First-principles data

compound, case, method, remark, result
low-density a-InGaZnO₄ (5.24 g/cm³) with interstitial O, "at a site where it rests at charge 0 as a peroxide ion, with O bonded to Ga at 1.99 Å, In at 2.21 Å, and O bonded to Zn at 2.07 Å, In at 2.25 Å, Zn at 2.29 Å", HSE06 (relaxed in HSE06), "a learned potential made the glass; not checked against measurements, and a related check on crystals missed; one site in one model; includes a lasting rearrangement of the glass; a lower form of another sort isn't counted", effective two-electron correlation energy (U_eff) -1.55 eV
"(100)-oriented Si₀.₅Ge₀.₅ (2×1 surface reconstruction, termination of 1 Cl/dimer atom)", "recoil ejection of GeCl from the surface, kick along the outward normal to the group GeCl as a whole, which has 2 Ge-Ge and 1 Ge-Si bonds to the surface and whose Ge lies 2.05 Å below the highest atom, 1.22 nm² cell at 0 K, one trajectory after a recoil of 7.011 eV", r2SCAN molecular dynamics, -, PE gain (t = 171.98 fs) 5.40 eV; PE gain (t = 215.7 fs) 5.48 eV